Calculated properties

Ge<sub>2</sub>N<sub>2</sub>O (Imm2, #44), under biaxial strain of +2% in the (100) plane by DFT-PBEsol (remark: without LO-TO splitting) -> top zone-centre optical mode 869 cm^-1
hcp Ni (P63/mmc), -2% biaxial strain in the (10-10) plane by MACE-MPA-0 (machine-learned potential) (remark: without LO-TO splitting) -> top zone-centre optical mode 309 cm^-1
C<sub>6</sub>H<sub>6</sub>INO (P2<sub>1</sub>, #4) by HSE06+D3(BJ) (remark: without LO-TO splitting) -> top zone-centre optical mode 3419 cm^-1
TiAgAl<sub>3</sub> (P3m1, #156) by EAM (force field) (remark: without LO-TO splitting) -> top zone-centre optical mode 272 cm^-1
FePtPdNi (Pmm2) by MACE-MPA-0 (machine-learned potential) (remark: without LO-TO splitting) -> top zone-centre optical mode 236 cm^-1
AlCrNi<sub>2</sub>C (P4/mmm, #123) by PET-OMat-S (machine-learned potential) (remark: without LO-TO splitting) -> top zone-centre optical mode 680 cm^-1
SrB<sub>6</sub> (Pm-3m, #221) by DFT-PBEsol (remark: without LO-TO splitting) -> top zone-centre optical mode 1246 cm^-1
Sc5BiTe4 (Immm) by DFT-PBEsol (remark: without LO-TO splitting) -> top zone-centre optical mode 219 cm^-1
TaPd<sub>6</sub>Al (P4/mmm, #123) by EAM (force field) (remark: without LO-TO splitting) -> top zone-centre optical mode 264 cm^-1
AgCu3Al6 (P3m1) by DFT-PBEsol (remark: without LO-TO splitting) -> top zone-centre optical mode 345 cm^-1
Dy<sub>6</sub>Al<sub>2</sub>O (Fm-3m, #225) by MACE-MPA-0 (machine-learned potential) (remark: without LO-TO splitting) -> top zone-centre optical mode 289 cm^-1
Ca2Bi2S7 (Imma) by MACE-MPA-0 (machine-learned potential) (remark: without LO-TO splitting) -> top zone-centre optical mode 342 cm^-1
WNi<sub>4</sub>Ag<sub>3</sub> (I4/mmm, #139) by PET-OMat-S (machine-learned potential) (remark: without LO-TO splitting) -> top zone-centre optical mode 238 cm^-1
Mg4Pt2PdZn (R-3m) by DFT-PBEsol (remark: without LO-TO splitting) -> top zone-centre optical mode 299 cm^-1
Sc<sub>2</sub>Rh<sub>4</sub>GaAl (P4/mmm, #123) by MACE-MPA-0 (machine-learned potential) (remark: without LO-TO splitting) -> top zone-centre optical mode 326 cm^-1
LaHI<sub>2</sub> (R3m, #160) by MACE-MPA-0+D3(BJ) (machine-learned potential) (remark: without LO-TO splitting) -> top zone-centre optical mode 828 cm^-1
CdNi2Al (P4/mmm) by DFT-PBEsol (remark: without LO-TO splitting) -> top zone-centre optical mode 324 cm^-1
CsK<sub>2</sub>Au<sub>3</sub>Sb<sub>2</sub> (R-3m, #166) by DFT-PBEsol (remark: without LO-TO splitting) -> top zone-centre optical mode 191 cm^-1
ZrTa<sub>3</sub>Al<sub>2</sub> (Fmm2, #42) by PET-OMAD-S (machine-learned potential) (remark: without LO-TO splitting) -> top zone-centre optical mode 438 cm^-1
ZnIrF<sub>6</sub> (P-31c, #163) by DFT-PBEsol (remark: without LO-TO splitting) -> top zone-centre optical mode 633 cm^-1
In4AlPAs4 (Imm2) by PET-OMAD-S (machine-learned potential) (remark: without LO-TO splitting) -> top zone-centre optical mode 364 cm^-1
Ta<sub>2</sub>Pt<sub>2</sub>Se<sub>5</sub>Te<sub>3</sub> (P3m1, #156) by r2SCAN+rVV10 (remark: without LO-TO splitting) -> top zone-centre optical mode 241 cm^-1
Fe<sub>2</sub>AsTe (P6<sub>3</sub>/mmc, #194) by DFT (r2SCAN) (remark: doubtful: it relaxed to a cell whose proportions differ from the given one's by over 8%; without LO-TO splitting) -> top zone-centre optical mode 197 cm^-1
Pb<sub>7</sub>S<sub>5</sub>Se<sub>2</sub> (R-3m, #166) by SevenNet-l3i5 (machine-learned potential) (remark: without LO-TO splitting) -> top zone-centre optical mode 227 cm^-1